First-principles data

With r2SCAN+rVV10//rev-vdW-DF2, we obtain for the reaction Ru(CH2CHCHCH2)(PhEt)* → Ru(CH2CHCHCH)(PhEt)* + H* on Ru(0001) precovered with 0.6 PhEt per nm² (1.59 nm² cell, PhEt: ethylbenzene) (remark: the same calculation in rev-vdW-DF2 missed its lab check on clean surfaces' barriers; it binds differently on the clean surface) an E_TS(covered) − E_TS(clean), both relative to the gas phase of 0.54 eV.
Calculations on the reaction SiCl2(g) + H* → SiHCl2* (insertion in a surface bond) at a surface Ge atom on H-passivated Ge(001)-(2×1) (in-plane supercell area 2.56 nm²) with transition-state theory on rev-vdW-DF2//r2SCAN+rVV10 (remark: not checked against measurements) yield a log₁₀ of the rate of crossing the barrier from the gas, per free site, in s⁻¹, at p = 1 Torr and T = 300 °C of 0.8, a log₁₀ of the rate of crossing the barrier from the gas, per free site, in s⁻¹, at p = 1 Torr and T = 400 °C of 0.9, a log₁₀ of the rate of crossing the barrier from the gas, per free site, in s⁻¹, at p = 1 Torr and T = 500 °C of 1.0, a log10 of the rate constant in s⁻¹ from the adsorbed state at 300 °C of 7.1, a log10 of the rate constant in s⁻¹ from the adsorbed state at 400 °C of 7.9 and a log10 of the rate constant in s⁻¹ from the adsorbed state at 500 °C of 8.6.
Calculations on Bi-doped monoclinic HfO2 (P21/c) with Bi on 12.5% of cation sites and charge-compensating vacancies on 3.12% of O sites (fully relaxed, single Hf28Bi4O62 SQS) with LDA (remark: not checked against measurements) yield a theoretical band gap (counting any defect levels) of 2.43 eV.
Calculations on hydrogen adatom on free-standing single-layer 1T-ZrSe2 with r2SCAN+rVV10 (remark: a shallow level, mostly set by the cell's size; depends on the cell's size; such values missed their lab check) yield a (0/+) level relative to the valence band maximum of 0.66 eV, a (0/+) level's depth below the conduction band minimum of 0.18 eV and a (+1/0) charge transition level relative to the vacuum level of -5.33 eV.